We ran DFT-PBEsol on Li2Mn3VO8 [R-3m] and found that its formation energy from the elements is -2.05 eV atom⁻¹. When Si3C2Ge [I-4m2] is calculated with DFT-PBE, the formation energy from the elements is 0.17 eV atom⁻¹.